- Sc3MgZr2 (P4/mmm): r²SCAN 11 component of the elastic stiffness tensor in Voigt notation 115 GPa, 12 component of the elastic stiffness tensor in Voigt notation 22.1 GPa, 13 component of the elastic stiffness tensor in Voigt notation 48.9 GPa, 33 component of the elastic stiffness tensor in Voigt notation 81.0 GPa, 44 component of the elastic stiffness tensor in Voigt notation 46.5 GPa, 66 component of the elastic stiffness tensor in Voigt notation 15.1 GPa
- La5Pd5Pt2 (C2/m): r²SCAN ħω_p 2.79 eV, Fermi-surface rms average of vF 3.35 ×10⁵ m/s, ρλ 22.6 ×10⁻¹⁶ Ω m², lowest free-carrier plasma energy 2.50 eV, maximum plasma frequency 2.99 eV, resistivity scaling figure of merit ρλ for the best axis 19.3 ×10⁻¹⁶ Ω m²